We ran TASK on the (100) surface of GeO2 (Pnma) (4.8 Å film) and found that its electron affinity (EA) is 3.33 eV.